Calculations on Ca4SbTe2Cl (I4/mmm) with HSE06 hybrid DFT yield a volume of 31.4 Å³/atom.
With DD-RSH-CAM, we obtain for GaAl4P5 (I-4) (-1.6% biaxial strain in the (001) plane) a computed band gap of 2.21 eV.